DFT results

- bare (0001) face of cobalt, bis(cyclopentadienyl)cobalt adsorbed on a full inhibitor layer of bis(dimethylamino)dimethylsilane (bound by SiMe2(NMe2)2 → SiC6H17N2* + ½ H2; 0.7 per nm²), lateral cell area: 1.47 nm²: r²SCAN+rVV10 shortest distance from the molecule's H to the surface's Co 2.73 Å, height of the precursor's Co above the undisturbed layer's top heavy atom 0.0 Å, net Bader charge of the adsorbed molecule 0.34 e